First-principles data

Y2PBi in P4/nmm was studied in r2SCAN, where its density equals 5.655 g/cm³, its mean distance to the nearest neighbour equals 2.776 Å, its lattice constant a equals 4.982 Å, its lattice constant c equals 9.886 Å and its mean distance from the P site to its 5 nearest neighbours equals 2.676 Å.
CoCuSn2 in I-4m2 was studied in PBEsol, where its density equals 9.087 g/cm³, its mean distance to the nearest neighbour equals 2.739 Å, its lattice constant a equals 3.873 Å, its lattice constant c equals 8.768 Å and its mean distance from the Sn site to its 12 nearest neighbours equals 2.863 Å.
rhombohedral K2RbYI6 in R3 was studied in PBEsol (remark: doubtful), where its hole mass (harmonic mean over directions) equals 1.020 m_e.
Within PET-OMAD-S (machine-learned potential), trigonal ordered Ba0.5Ca0.5LiP in P-3m1 is found to have an elastic constant C44 of 35.55 GPa, a Poisson's ratio (Hill average) of 0.208, a longitudinal speed of sound in a polycrystal of 5.235 km/s, a transverse speed of sound in a polycrystal of 3.179 km/s and an elastic Debye temperature of 376.8 K.
triclinic MoN2F4 in P-1 (-0.8% [100] uniaxial strain) was studied in LDA+SOC, where its largest spin moment on one atom equals 1.679 μB and its largest orbital moment on one atom, in size equals 0.183 μB.
Within GFN1-xTB (tight binding), B5P3AsSb in R3m is found to have a hole mass (harmonic mean over directions) of 0.256 m_e, a shear modulus (Hill average) of 118.4 GPa, a Young's modulus (Hill average) of 282.8 GPa, an elastic constant C11 of 329.9 GPa and an elastic constant C12 of 73.13 GPa.
When Ti2InC (P63/mmc) is measured, the band gap is 0 eV (a metal, no gap). Within vdW-DF2, rhombohedral Ti2InC in R3m is found to have a calculated band gap of 0.00 eV.
Within M08-SO, W4S3Se5 in P3m1 (+2.4% biaxial strain in the (0001) plane) is found to have a calculated band gap of 2.64 eV.
Within sX-LDA, 1T-palladium ditelluride is found to have a density of states within about 0.2 eV of the Fermi level of 0.438 states/eV per atom and a mean Fermi velocity of 7.644 10⁵ m/s.
Within SevenNet-l3i5 (machine-learned potential), NaKSeO4 in I-4 is found to have a lowest optical phonon at the zone centre (negative if imaginary) of 54.80 cm⁻¹.
Within PET-OMAD-S (machine-learned potential), tetragonal Al2SnSe in I-42d is found to have a volume of 26.6 Å³ per atom.
tetragonal BNbO4 in I-4 was studied in LDA+U, where its lowest optical phonon at the zone centre (negative if imaginary) equals 49.17 cm⁻¹.
Within LDA, orthorhombic ZrPtZn2 in Cmcm (remark: doubtful: it includes the strain energy of another functional's geometry) is found to have a formation energy of -0.65 eV per atom.
Within PET-OMat-S (machine-learned potential), hexagonal NbNiGe in P6_3mc is found to have a volume of 14.7 Å³ per atom.
Within PET-OMat-S (machine-learned potential), cubic ZnPtAs in F-43m is found to have a lowest optical phonon at the zone centre (negative if imaginary) of 130.3 cm⁻¹.
tetragonal NiSn4 in I4/mmm was studied in r2SCAN, where its lattice constant a equals 4.386 Å, its lattice constant c equals 12.30 Å, its density equals 7.487 g/cm³, its mean distance to the nearest neighbour equals 2.700 Å, its shortest distance from Sn to its first shell of neighbours equals 2.700 Å and its longest distance from Sn to its first shell of neighbours equals 3.150 Å.